DFT results

- methylated a-SiO2 (SiOCH model) with 2.8 Si-CH3 and 1.4 OH per nm², dimethylamine adsorbed on a full inhibitor layer of (dimethylamino)trimethylsilane (bound by SiMe3(NMe2) + H* → SiC3H9* + C2H7N; 0.7 per nm²), 1.45 nm² periodic slab, gas held at 10 Pa: transition-state theory on ωB97M-V//r2SCAN+rVV10 (remark: r2SCAN+rVV10 missed its lab check on layers' densities and losses; one patch of a glass that a learned potential made; the slab may have a lower form) log10 θeq of the intact molecule at 250 °C, neglecting reactions -8.4
- H-terminated Si0.5Ge0.5(100)-(2×1) (one H per dimer atom), RuO4 adsorbed, 1.22 nm² periodic slab, gas held at 10 Pa: transition-state theory on optB88-vdW//r2SCAN+rVV10 (remark: not checked against measurements; a lower, reacted state exists; one random arrangement of the alloy) log10 θeq of the intact molecule at 250 °C, neglecting reactions -6.9
- amorphous HfO2 with 6.7 OH per nm², HfCl4 adsorbed on a full inhibitor layer of CF3C2H4SH (bound by CF3C2H4SH + OH* → C3H4SF3* + H2O; 3.3 per nm²), less one molecule per cell,, 1.19 nm² cell, gas at 10 Pa: transition-state theory on r2SCAN+rVV10 (remark: not checked against measurements; one patch of a glass that a learned potential made; with estimated vibrations) log10 θeq of the intact molecule at 250 °C, neglecting reactions 0.0
- a-Si3N4 with 4.3 NH2/nm² and 4.3 NH/nm², Mo(C6H6)2 adsorbed on a full inhibitor layer of acetylacetone (enol) (bound by Hacac + NH2* → C5H7O2* + NH3; 3.4 per nm²), 1.16 nm² periodic slab, gas held at 10 Pa: transition-state theory on rev-vdW-DF2//r2SCAN+rVV10 (remark: not checked against measurements; a structure isn't fully relaxed; one patch of a glass that a learned potential made; the slab has a lower form; with estimated vibrations) log10 θeq of the intact molecule at 250 °C, neglecting reactions -8.1
- bare tungsten(110), Si2Cl6 adsorbed on a full inhibitor layer of butanethiol (bound by BuSH → C4H9S* + ½ H2; 6.1 per nm²), 1.48 nm² periodic slab, gas held at 10 Pa: transition-state theory on r2SCAN+rVV10 (remark: not checked against measurements; with estimated vibrations) log10 θeq of the intact molecule at 400 °C, neglecting reactions -11.4
- amorphous Al2O3 with a surface F density of 7.2 nm⁻², bis(ethylcyclopentadienyl)ruthenium adsorbed on a full inhibitor layer of (dimethylamino)trimethylsilane (bound by SiMe3(NMe2) → SiMe3(NMe2)*; 0.9 per nm²), 1.11 nm² periodic slab, gas held at 10 Pa: transition-state theory on rev-vdW-DF2//r2SCAN+rVV10 (remark: not checked against measurements; crowded by its periodic images; one patch of a glass that a learned potential made; the slab has a lower form; with estimated vibrations) log10 θeq of the intact molecule at 250 °C, neglecting reactions -5.7
- bare TiN(100), bis(ethylcyclopentadienyl)ruthenium adsorbed on a full inhibitor layer of butylsilane (bound by SiH3(nBu) → SiC4H11* + ½ H2; 5.6 per nm²), 1.78 nm² cell, gas at 10 Pa: transition-state theory on r2SCAN+rVV10 (remark: not checked against measurements; with estimated vibrations) log10 θeq of the intact molecule at 250 °C, neglecting reactions -10.5
- bare copper(100), tetrakis(dimethylamido)hafnium adsorbed on a full inhibitor layer of aniline (bound by aniline → C6H6N* + ½ H2; 3.9 per nm²), less one molecule per cell,, 1.01 nm² periodic slab, gas held at 10 Pa: transition-state theory on optB88-vdW//r2SCAN+rVV10 (remark: not checked against measurements; with estimated vibrations) log10 θeq of the intact molecule at 250 °C, neglecting reactions -3.3
- Si(110), with one H on each top Si atom, MoOCl4 adsorbed, 1.25 nm² cell, gas at 10 Pa: transition-state theory on optB88-vdW//r2SCAN+rVV10 (remark: not checked against measurements; an electron probably moves on adsorption) log10 θeq of the intact molecule at 250 °C, neglecting reactions -5.8
- Ru(0001) surface covered by a quarter monolayer of oxygen on hcp sites in a (2×2) pattern, bis(ethylcyclopentadienyl)ruthenium adsorbed on a full inhibitor layer of aniline (bound by aniline → C6H6N* + ½ H2; 4.0 per nm²), 1.76 nm² periodic slab, gas held at 10 Pa: transition-state theory on r2SCAN+rVV10 (remark: not checked against measurements; with estimated vibrations) log10 θeq of the intact molecule at 250 °C, neglecting reactions -8.3
- bare cobalt(0001), tricarbonyl(trimethylenemethane)ruthenium adsorbed on a full inhibitor layer of butylphosphonic acid (bound by BuPO3H2 → PC4H10O3* + ½ H2; 5.4 per nm²), less one molecule per cell,, 1.47 nm² periodic slab, gas held at 10 Pa: transition-state theory on r2SCAN+rVV10 (remark: not checked against measurements; with estimated vibrations) log10 θeq of the intact molecule at 250 °C, neglecting reactions -9.2
- amorphous Si2N2O surface terminated with 1.7 NH2, 3.4 OH and 3.4 NH groups per nm², bis(ethylbenzene)molybdenum adsorbed, 1.18 nm² periodic slab, gas held at 10 Pa: transition-state theory on HSE06-D3(BJ)//r2SCAN+rVV10 (remark: not checked against measurements; one patch of a glass that a learned potential made; the slab has a lower form) log10 θeq of the intact molecule at 250 °C, neglecting reactions -4.6
- GaN(0001) fully covered by OH and H2O in a 3:1 ratio, one per top Ga site, MoF6 adsorbed, 1.05 nm² periodic slab, gas held at 10 Pa: transition-state theory on ωB97M-V//r2SCAN+rVV10 (remark: not checked against measurements; includes a surface proton's move; the polar slab has an unscreened field; the slab has a lower form) log10 θeq of the intact molecule at 250 °C, neglecting reactions -0.3
- bare molybdenum(110), MoF6 adsorbed on a full inhibitor layer of acetylacetone (enol) (bound by Hacac → C5H7O2* + ½ H2; 3.3 per nm²), 1.54 nm² periodic slab, gas held at 10 Pa: transition-state theory on r2SCAN+rVV10 (remark: not checked against measurements; each molecule is taken to wait as the bound ion; the adsorbed precursor is ionized, so this holds only at about one per cell; with estimated vibrations) log10 θeq of the intact molecule at 400 °C, neglecting reactions -0.2
- theta-TaN(0001), NH-terminated, with NH filling all sites of the next N layer, (dimethylamino)trimethylsilane adsorbed, 0.89 nm² periodic slab, gas held at 10 Pa: transition-state theory on rev-vdW-DF2//r2SCAN+rVV10 (remark: not checked against measurements; a structure isn't fully relaxed; its electronic state is in doubt) log10 θeq of the intact molecule at 250 °C, neglecting reactions -8.6
- w-CoO(0001) with a bridging OH density of 5.7 × 10¹⁴ cm⁻² (Co native oxide model), HfCl4 adsorbed on a full inhibitor layer of (dimethylamino)trimethylsilane (bound by SiMe3(NMe2) + H* → SiC3H9* + C2H7N; 2.8 per nm²), less one molecule per cell,, 1.40 nm² periodic slab, gas held at 10 Pa: transition-state theory on r2SCAN+rVV10 (remark: not checked against measurements; with estimated vibrations) log10 θeq of the intact molecule at 250 °C, neglecting reactions 0.0